First-principles data

When a defect pair of Mg on the Hf site and the Cu interstitial (Mg(Hf)–Cuᵢ) in monoclinic HfO₂ in P2₁/c (charge +1, atom: Mg with 7 O at 2.02 to 2.58 Å and 1 Cu at 2.51 Å, part of the defect) is calculated with r²SCAN, the Bader charge of Mg (ground state) is 1.70 e.

We ran ωB97M-V//r2SCAN+rVV10 on the etch step (*O)3Si(OH) + HF(g) + NH3(g) → (*O)2SiF(OH) + *OH + NH3(g) (HF breaking the Si-O back bond, with NH3 as the proton's relay) on hydroxylated α-cristobalite SiO₂(101) with 4.9 single silanols per nm² (1.63 nm² supercell) (remark: not checked against measurements; a proton is already shared or passed in the adsorbed state; other bonds change too) and found that its co-adsorption energy of both molecules before reaction (negative if bound) is -1.58 eV.